First-principles data

Q: What does rev-vdW-DF2 give for the reaction CH3CH2OH* + F* → CH3CH2O* + HF* on Rh(111) precovered with 9.9 F per nm² (1.01 nm² cell) (remark: this method missed its lab check on clean surfaces' barriers; it binds differently on the clean surface)?
A: The energy of the transition state less that on the clean surface, both relative to the gas is 0.41 eV.

Q: What does optB88-vdW//rev-vdW-DF2 give for the reaction Ir(CH2CHCH2)(CO)3* → Ir(CH2CHCH)(CO)3* + H* on Ir(211) precovered with 5.5 H per nm² (1.82 nm² cell) (remark: the same calculation in rev-vdW-DF2 missed its lab check on clean surfaces' barriers; it binds differently on the clean surface)?
A: The energy of the transition state less that on the clean surface, both relative to the gas is 0.69 eV.